Computed values

Compound	Case	Method	d(Pt–F) for the bond broken by the reaction [Å]	MBO of the Pt–F bond that breaks in the reaction	d(H–O) for the bond broken by the reaction [Å]	MBO of the H–O bond that breaks in the reaction	Pt-O bond distance (bond that forms during the reaction) [Å]	Pt-O MBO (bond formed on reaction)
pre-reaction complex of the gas-phase protolysis PtF6 + CH3CH2OH → Pt(CH3CH2O)F5 + HF	multiplicity = 3	ωB97X-D3(BJ)	2.02	0.44	1.18	0.56	3.70	0.00